Simulation summary

We ran r2SCAN on ScNbAs (P4/nmm) and found that its C11 is 171 GPa, its C12 is 158 GPa, its C13 is 67.0 GPa, its C33 is 257 GPa, its C44 is 74.9 GPa and its C66 is 132 GPa.

We ran r2SCAN on Al1 Ni12 Si3 (P4/mmm, no. 123) and found that its C11 is 342 GPa, its C12 is 173 GPa, its C13 is 174 GPa, its C33 is 343 GPa, its C44 is 147 GPa and its C66 is 146 GPa.